Within CCSD(T)//ωB97X-D3(BJ), gaseous BMe(OiPr) (name: isopropoxo(methyl)boron) (remark: not checked against measurements) is found to have a vertical ionization energy of 7.14 eV, an adiabatic ionization energy of 5.47 eV, an adiabatic electron affinity of 0.25 eV and an anion vertical detachment energy of 0.50 eV.
Within B2GP-PLYP-D3(BJ)//ωB97X-D3(BJ), the gas-phase dissociation Hf(OMe)4(NCMe) → Hf(OMe)4 + MeCN (NCMe: acetonitrile) (remark: not checked against measurements) is found to have a bond dissociation energy at 0 K of 0.32 eV.
Within PBEsol on r²SCAN+rVV10 geometries, a polar o-phase (Pca21) HfO2 (001) film with 8 layers of metal ions and vacuum on both sides (polar c axis, in-plane lattice parameters relaxed, as-cut surface areas, clean surfaces, faces labeled by the as-cut polarization) (remark: not checked against measurements) is found to have an energy of the crystal that it was cut from relative to the bulk monoclinic (P21/c) phase of 60.0 meV per cation.
the gas-phase dissociative electron attachment e⁻ + AlMe2(SiH3) → AlMe2⁻ + SiH3 was studied in r²SCAN-D4//ωB97X-D3(BJ) (remark: not checked against measurements), where its thermochemical threshold energy at 0 K equals 2.08 eV.